Calculated properties

Compound	Symmetry	Case	Method	Remark	Result
α-Zr	#194	shear strain of +4.5% between the [11-20] and [0001] directions	SCAN	-	near-Fermi-level density of states (DOS, window half-width ≈ 0.2 eV) 0.950 states/eV per atom; Fermi-surface average of v_F 3.359 10⁵ m/s
trigonal GeSiC	#156	under 3 GPa	r2SCAN-L	-	near-Fermi-level density of states (DOS, window half-width ≈ 0.2 eV) 0.183 states/eV per atom
orthorhombic ZrSn2C3	#44	-	r2SCAN	without LO-TO splitting	highest phonon wavenumber at q = 0 (without LO–TO splitting) 640 cm⁻¹
Sn2Te5	C2/m	-	HSE06	-	calculated minimum direct band gap 0.939 eV; m_h* (harmonic average over directions) 0.133 mₑ
hexagonal ZrNbTiN3	#182	-	PBEsol	-	near-Fermi-level density of states (DOS, window half-width ≈ 0.4 eV) 0.532 states/eV per atom; Voigt–Reuss–Hill shear modulus 155.0 GPa; VRH-averaged elastic modulus E 391.8 GPa; elastic constant C11 453.3 GPa; elastic constant C12 151.6 GPa; elastic constant C13 178.4 GPa
tetragonal Hf3Au2	#139	-	mBEEF	-	near-Fermi-level density of states (DOS, window half-width ≈ 0.2 eV) 1.004 states/eV per atom
tetragonal BaZn2Si2	#139	-	SevenNet-l3i5 (machine-learned potential)	-	volume 21 Å3/atom
cubic Sr2AuP	#225	-	PET-MAD-S 1.6 (machine-learned potential)	-	lowest ω_opt(Γ) (< 0 if imaginary) 75.18 cm⁻¹